First-principles data

crystal, space group, method, remark, energy relative to the composition-weighted average of BaSrS₂O₈ and BaSrSe₂O₈ in their P3̄m1 forms [meV atom⁻¹]
BaO₈SSeSr, P3m1, LDA, doubtful: it includes the strain energy of another functional's geometry, 5.254